wurtzite-derived zinc silicon nitride, Ta_Zn center, 1-in-8 replacement; r²SCAN (remark: doubtful); cell spin magnetic moment: 3 μB; largest local spin magnetic moment μ_spin: 1.102 μB
SnPbSeTe (No. 119); GGA-PBEsol; formation enthalpy: -0.4 eV per atom